At the vdW-DF3-opt2 level, HfTi2 [P6/mmm] (on the lattice of HfZr2) (remark: without LO-TO splitting) shows a top zone-centre optical mode of 135 cm^-1. According to N12, PdAu [Pmma] has a lowest q = 0 optical phonon frequency ν_opt (minus sign if imaginary) of 53.45 cm^-1. According to r2SCAN+D3(BJ), GaSeBr [P21/m] (remark: without LO-TO splitting) has a top zone-centre optical mode of 331 cm^-1. According to MACE-MPA-0 (machine-learned potential), Mg2Ge2As3P [C2] has a formation energy per atom of -0.28 eV per atom. At the PBEsol level, Ti4PAsBiSb [P2/m] (-1.5% biaxial strain in the (001) plane) shows a lowest q = 0 optical phonon frequency ν_opt (minus sign if imaginary) of 62.50 cm^-1. According to PBEsol, FrAu2CuSe2 [C2/m] (+1% uniaxial strain along [010]) has a lowest q = 0 optical phonon frequency ν_opt (minus sign if imaginary) of 34.27 cm^-1. At the LDA level, L10 MnPd [P4/mmm] (+1% biaxial strain in the (001) plane, other dimensions held) shows a net spin moment of 0.00 Bohr magnetons per atom. At the SG4 level, ZnAsTe [Pmn2_1] shows a volume of 22.5 Å³ per atom.